First-principles data

Q: What does PET-OMat-S (machine-learned potential) give for beta-Sn (+3% uniaxial deformation along [110])?
A: The strain energy per atom is 3.951 meV atom⁻¹ and the axial stress under uniaxial loading (tensile positive) is 1.453 GPa.

Task: estimate the r²SCAN result for MnCo4Ga3 [R-3m, no. 166] (-2.4% isotropic strain within the (0001) plane).
Answer: DOS near EF (about ±0.2 eV) 0.518 states/eV per atom, spin polarization ratio near the Fermi energy 33.67 %, maximum spin magnetic moment on a single atom 3.266 μB, strain energy per atom 17.50 meV atom⁻¹ and mean in-plane normal stress in the tension-positive convention -10.30 GPa

Q: What does LDA give for Cs3AuI2 [I4/mmm, no. 139] (remark: without LO-TO splitting)?
A: The highest Γ-point phonon frequency is 83 1/cm.

Task: estimate the HSE06+D3 result for AgNCO [Cmcm, no. 63] (remark: doubtful: it relaxed to a cell whose proportions differ from the given one's by over 8%).
Answer: atomic volume 15.9 Å^3/atom

Q: What does HSE give for B2AsSb [P-4m2]?
A: The calculated smallest valence-to-conduction band gap at the same k-point is 1.503 eV.

Task: estimate the r²SCAN result for LaCu2Au [P4/mmm, no. 123] (remark: without LO-TO splitting).
Answer: highest Γ-point phonon frequency 144 1/cm

Task: estimate the PET-OMat-S (machine-learned potential) result for BaAuCd3 [I4mm, no. 107].
Answer: C44 18.29 GPa, ν (Hill average) 0.355, vL (polycrystal) 2.775 km/s, polycrystalline transverse sound velocity 1.317 km/s and Debye temperature from elastic constants 145.3 K

Task: estimate the HSE result for Pb5STe4 [R3m, no. 160].
Answer: atomic volume 43.7 Å^3/atom